DFT results

crystal	symmetry	system	functional	remark	average Fermi velocity [×10⁵ m/s]
orthorhombic copper germanium selenide	-	r2SCAN structure, axes a < c < b	r2SCAN	it has a gap, or nearly one, in some functional, so may be no metal	3.38
tetragonal LaRu<sub>2</sub>Al<sub>2</sub>B	P4/mmm, No. 123	r2SCAN structure	PBEsol	-	4.40
orthorhombic Hf<sub>2</sub>Ni<sub>3</sub>Si<sub>4</sub>	Cmce, No. 64	r2SCAN structure, axes a < c < b	HSE06	-	5.60
tetragonal YCuAs<sub>2</sub>	P4/nmm, No. 129	r2SCAN structure	r2SCAN	-	11.8
LaIrAs	I41md	r2SCAN structure	r2SCAN	-	4.13
FeSi-type RhSn	-	r2SCAN structure	HSE06	-	3.96
ζ′-Au<sub>5</sub>Sn	-	r2SCAN structure	r2SCAN	-	11.0
6H-CaAlSi	P63/mmc	r2SCAN structure	r2SCAN	-	6.18
mitrofanovite Pt<sub>3</sub>Te<sub>4</sub>	-	r2SCAN structure	HSE06	without dispersion, so weakly bound layers or chains may lie too far apart	8.16
rhombohedral PtTe	R-3m, No. 166	r2SCAN structure	PBEsol	without dispersion, so weakly bound layers or chains may lie too far apart	8.27
inverse perovskite La<sub>3</sub>InN	-	r2SCAN structure	r2SCAN with spin–orbit coupling	without dispersion, so weakly bound layers or chains may lie too far apart	4.79
orthorhombic YNiC<sub>2</sub>	Amm2, No. 38	r2SCAN structure, axes a < b < c	LAK	the lattice has imaginary phonons at 295 K in one or more functionals	4.58
Lu3SnC	Pm-3m	r2SCAN structure	r2SCAN with spin–orbit coupling	-	4.92
cubic Sc<sub>4</sub>Rh<sub>7</sub>Ge<sub>6</sub>	Im-3m, No. 229	r2SCAN structure	r2SCAN	-	3.56
hexagonal PtPb	-	r2SCAN structure	r2SCAN	-	9.68
tetragonal LaAl<sub>4</sub>	I4/mmm, No. 139	r2SCAN structure	r2SCAN	-	6.92